GeO2, Ge migration by the vacancy mechanism, rutile, charge -4 by HSE06 (remark: not checked against measurements) -> barrier height for a single migration step of 2.87 Å (shortest jump length) 2.06 eV
Sr₇Zr(BO₃)₆ (R-3), Cr dopant on a Zr site (CrZr) by r²SCAN with HSE06 band edges -> luminescence band width at 300 K for capture of an electron by the defect with charge 0 0.75 eV